σ-Ta2Al [P42/mnm] by PET-OMATPES (a learned potential that was trained on r²SCAN), at its own relaxed structure and not DFT's -> formation energy -0.29 eV per atom; vs observed: formation enthalpy -34.2 kJ/mol, or -0.118 eV/atom (298 K, Knudsen effusion mass spectrometry)
ferberite (FeWO4) [P2/c] by HSEsol -> formation energy -2.05 eV per atom; vs observed: formation enthalpy -1155 kJ/mol (298 K)
grossite (CaAl4O7) by DFT-r2SCAN -> formation energy -3.30 eV per atom; vs observed: formation enthalpy -4025.8 kJ/mol (298 K)
alpha-InCl [P213, cubic] by optB86b-vdW -> formation energy -0.98 eV per atom; vs observed: formation enthalpy -44.5 kcal/mol (298 K)
BaSn2S5 [Pccn, orthorhombic] by vdW-DF-cx -> formation energy -0.93 eV per atom
c-Zr3N4 by DFT-PBE -> formation energy -1.49 eV per atom
α-Bi2Se3 by r²SCAN0 -> formation energy -0.40 eV per atom; vs observed: formation enthalpy -145.5 kJ/mol (298.15 K)
CaZn2P2 [P-3m1, trigonal] by LAK -> formation energy -0.85 eV per atom